Simulation summary

Formula & Symmetry & Functional & Width of hyperbolic range [eV] & Mean interband ε2 from 800 to 2500 nm \\
\hline
Al3 Au4 In1 La2 & P-4m2 & r2SCAN & 0.00 & 29 \\
La2RhZn & P21/m & r2SCAN & 0.00 & 44 \\
Y2Rh5As2 & P4/mmm & r2SCAN & 0.00 & 46 \\
Ni1 Pd1 Pt1 & Cmcm & r2SCAN & 0.00 & 60 \\
Sr2Zn3Ga2 & C2/m & r2SCAN & 0.00 & 31 \\
K1 Se6 Th2 & Immm & r2SCAN+rVV10 & 1.62 & 0.06 \\
Al1 Co3 Sc2 & P6_3/mmc & r2SCAN & 0.00 & 46 \\
Nb1 Ti2 Zr1 & Pmma & r2SCAN & 0.00 & 59 \\
Al2 Hf1 Zr9 & P4/mmm & r2SCAN & 0.00 & 57 \\
EuCu2 & Imma & r2SCAN & 0.00 & 39 \\